{"compound": "hexagonal InAg3", "space_group": "No. 187", "method": "PET-OMAD-S (machine-learned potential)", "remark": "without LO-TO splitting", "ω_max(Γ) [1/cm]": 167}
{"compound": "tetragonal Ga2ZnV", "space_group": "No. 123", "method": "GGA-PBEsol", "remark": "without LO-TO splitting", "ω_max(Γ) [1/cm]": 260}
{"compound": "orthorhombic ZnNiRuHf", "space_group": "No. 47", "method": "optPBE-vdW", "remark": "without LO-TO splitting", "ω_max(Γ) [1/cm]": 231}
{"compound": "antiperovskite SnCa3O", "space_group": "No. 221", "system": "under uniaxial strain of -1.5% in the [111] direction", "method": "GGA-PBEsol", "remark": "without LO-TO splitting", "ω_max(Γ) [1/cm]": 307}